- layered LiCoO2 (R-3m), +2.4% biaxial strain in the (0001) plane: GGA-PBEsol out-of-plane strain normal to (0001) -1.560 %
- zincite (ZnO), +1.2% biaxial strain parallel to (0001): GGA-PBEsol out-of-plane strain normal to (0001) -1.259 %